Calculated properties

Calculations on the Si-S pair (Si on Cu's site and S on Cu's site) in copper [Fm3̄m, no. 225] (108-site supercell, 3.79 Å apart, on lattice sites 3.57 Å apart, sharing 4 host neighbours) with r2SCAN yield a relaxation volume difference ΔΩ_rel (pair minus sum of isolated defects) of 0.2 Å³, a greatest distance moved by a host atom of 0.06 Å, a Si Bader charge of 0.08 e, a shortest Si-Cu interatomic distance of 2.51 Å, an off-centre shift of silicon relative to its lattice site of 0.01 Å and a S Bader charge of -0.75 e.